Calculated properties

According to rev-vdW-DF2, the band of the N-H stretch of weakly hydrogen-bonded NH bonded to Hf and Si (one mode per cell) at the reacting site after the step N-H* + Hf(NMe2)4 → N-Hf(NMe2)3* + HNMe2 on β-Si3N4(10-10) with 4.5 NH2 and 4.5 NH per nm² (1.3 nm² cell) (remark: the product may have lower forms) has a mean length of the stretching bonds of 1.024 Å.
According to rev-vdW-DF2, the band of the C-H stretch of CH bonded to two C and Ru (5 modes per cell) at the reacting site after the step RuCp2 → Ru(C5H5)* + C5H5* on Ta(110) with no preadsorbed species (1.2 nm² cell) (remark: the product may have lower forms) has a mean length of the stretching bonds of 1.089 Å.
At the rev-vdW-DF2 level, the band of the C-O stretch of CO bonded to Ru (one mode per cell) at the reacting site after the step Ni(CO)4 → Ni(CO)3* + CO* on Ru(0001) with no preadsorbed species (1.0 nm² cell) (remark: the product may have lower forms) shows a mean length of the stretching bonds of 1.160 Å.
According to GGA-PBEsol, the band of the O-H stretch of hydrogen-bonded OH bonded to Ga and In (one mode per cell) at the reacting site before the step O-AlCl2* + H2O → O-AlCl(OH)* + HCl (earlier: AlCl3 monomer binds at O-H and loses Cl as HCl) on a-InGaZnO<sub>4</sub> (6.9 OH/nm²) (1.2 nm² cell) (remark: one small patch, and a learned potential made the glass) has a mean length of the stretching bonds of 1.003 Å.
At the rev-vdW-DF2 level, the band of the O-H stretch of hydrogen-bonded OH bonded to Si (the higher in wavenumber of 2 such; one mode per cell) at the reacting site after the step Hf-O-H* + InMe3 → Hf-O-InMe2* + CH4 (earlier: HfCl4 binds at O-H and loses Cl as HCl, then H2O replaces the grafted group's Cl with OH, releasing HCl (three times)) on α-cristobalite SiO2(101) with 4.9 single silanols per nm² (1.6 nm² cell) (remark: the product may have lower forms) shows a mean length of the stretching bonds of 0.993 Å.
At the r2SCAN+rVV10 level, the band of the Si-C stretch of CH2 bonded to C and Si (one mode per cell) at the reacting site after the step O-H* + Si(nPr)Cl3 → O-Si(nPr)Cl2* + HCl on HfO<sub>2</sub>(-111) (monoclinic, hydroxylated, terminal OH 2.3/nm², bridging OH 2.3/nm²) (1.3 nm² cell) (remark: the product may have lower forms) shows a mean length of the stretching bonds of 1.890 Å, a Cartesian force constant between the bond's two atoms (along the bond) of 12.1 eV/Å² and a share of the named motion in the band of 53 %.
At the GGA-PBEsol level, the band of the antisymmetric C-H stretch of CH3 bonded to Si (mixed with the antisymmetric C-H stretch of CH3 bonded to N; 4 modes per cell) at the reacting site after the step SiMe2(NMe2)2 → SiMe2(NMe2)* + NMe2* on bare α-Al2O3(0001) (1.4 nm² cell) (remark: other bonds also changed, which the equation doesn't show; the product may have lower forms) shows a mean length of the stretching bonds of 1.104 Å.
At the rev-vdW-DF2 level, the band of the antisymmetric Hf-Cl stretch of Cl bonded to Hf and In (one mode per cell) at the reacting site after the step HfCl4 → HfCl3* + Cl* on bare (110) facet of InP (1.5 nm² cell) (remark: the product may have lower forms) shows a mean length of the stretching bonds of 2.343 Å.
According to GGA-PBEsol, the band of the symmetric Ru-C stretch of CH bonded to two C and Ru (one mode per cell) at the reacting site after the step RuCp2 → Ru(C5H5)* + C5H5* on Rh(111) with no preadsorbed species (1.0 nm² cell) (remark: the product may have lower forms) has a mean length of the stretching bonds of 2.218 Å.
According to r2SCAN+rVV10, the band of the O-H stretch of OH bonded to two Zr (3 modes per cell) at the reacting site before the step O-H* + MoO2Cl2 → O-MoO2Cl* + HCl on hydroxylated monoclinic ZrO2(001), with 7.5 bridging OH per nm² (1.1 nm² cell) has a mean length of the stretching bonds of 0.961 Å and a Cartesian force constant between the bond's two atoms (along the bond) of 49.5 eV/Å².
At the GGA-PBEsol level, the band of the O-H stretch of hydrogen-bonded OH bonded to Hf and two La (one mode per cell) at the reacting site after the step O-HfCl3* + H2O → O-HfCl2(OH)* + HCl (earlier: HfCl4 binds at O-H and loses Cl as HCl) on hydroxylated hexagonal La2O3(0001), with 10.0 OH per nm² (1.2 nm² cell) (remark: one of several forms of this termination; the product may have lower forms) shows a mean length of the stretching bonds of 1.011 Å.
According to GGA-PBEsol, the band of the Al-O stretch of O bonded to Al and Mo (mixed with the antisymmetric Al-O stretch of O bonded to three Al; one mode per cell) at the reacting site after the step MoO2Cl2 → MoOCl2* + O* on Al(111) with no preadsorbed species (1.1 nm² cell) (remark: the product may have lower forms) has a mean length of the stretching bonds of 1.806 Å.
At the GGA-PBEsol level, the band of the antisymmetric Hf-N stretch of N bonded to two C and Hf (mixed with the rock of CH3 bonded to N; symmetric N-C stretch of CH3 bonded to N; 2 modes per cell) at the reacting site after the step Ge-H* + Hf(NMe2)4 → Ge-Hf(NMe2)3* + HNMe2 on H/Ge(111) at 1 ML coverage (one H atop each surface Ge) (1.2 nm² cell) (remark: the product may have lower forms) shows a mean length of the stretching bonds of 2.006 Å.
At the rev-vdW-DF2 level, the band of the antisymmetric C-H stretch of CH3 bonded to Pt (6 modes per cell) at the reacting site after the step Pt(MeCp)Me3 → C9H15Pt* + H* (Pt(MeCp)Me3 dissociates at a C-H bond of the ring's methyl) on Ir(111), with a quarter layer of O in fcc hollows (2×2) (1.0 nm² cell) (remark: the product may have lower forms) shows a mean length of the stretching bonds of 1.100 Å.
At the r2SCAN+rVV10 level, the band of the Hf-Cl stretch of Cl bonded to Hf (mixed with the motion of the slab's own bonds; the lower in wavenumber of 2 such; 2 modes per cell) at the reacting site after the step HfCl4 → HfCl3* + Cl* on bare Si(100), with buckled dimers (p(2×2)) (1.2 nm² cell) (remark: the product may have lower forms) shows a mean length of the stretching bonds of 2.358 Å and a Cartesian force constant between the bond's two atoms (along the bond) of 11.2 eV/Å².
According to r2SCAN+rVV10, the band of the Mo-C stretch of C bonded to three Mo, O and W (mixed with the skeletal bend at C bonded to O and W; skeletal bend at W bonded to five C and four Mo; the higher in wavenumber of 2 such; one mode per cell) at the reacting site after the step W(CO)6 → W(CO)5* + CO* on Mo(110) with no preadsorbed species (1.1 nm² cell) (remark: the product may have lower forms) has a mean length of the stretching bonds of 2.195 Å, a Cartesian force constant between the bond's two atoms (along the bond) of 5.2 eV/Å² and a share of the named motion in the band of 28 %.
At the rev-vdW-DF2 level, the band of the antisymmetric S-H stretch of hydrogen-bonded SH2 bonded to Zn (one mode per cell) at the reacting site after the step S-H* + MoO2Cl2 → S-MoO2Cl* + HCl on cubic (zinc-blende) ZnS(110) with H<sub>2</sub>S adsorbed two-thirds molecularly and one-third dissociatively as SH and H, at one molecule per surface Zn site (1.2 nm² cell) (remark: the product may have lower forms) shows a mean length of the stretching bonds of 1.384 Å.